Calculated properties

MgSeO4 (magnesium selenate) (No. 63) was studied in MACE-MPA-0 (machine-learned potential), where its incompressibility equals 62 GPa. VNb3TaN5 (No. 160) was studied in PET-MAD-S 1.6 (machine-learned potential), where its incompressibility equals 250 GPa. Experiment gives C (Fd-3m) a bulk modulus of 443 GPa (diamond, 298 K). Within DFT (LDA), diamond (carbon) is found to have an incompressibility of 449 GPa. Within PET-MAD-S 1.6+D3(BJ) (machine-learned potential), Janus SnSSe is found to have an incompressibility of 38 GPa. Within MACE-MPA-0 (machine-learned potential), Cu4In3GaO8 (P-3m1) is found to have an incompressibility of 118 GPa. As measured, NbC (Fm-3m) has a bulk modulus of 311 GPa (NaCl type). Within DFT (PBE), rock salt niobium(IV) carbide is found to have an incompressibility of 304 GPa. Within SevenNet-l3i5 (machine-learned potential), SnSi11 (P3m1) is found to have an incompressibility of 81 GPa. Within DFT (PBEsol), Ag3Ni (No. 221) is found to have an incompressibility of 137 GPa.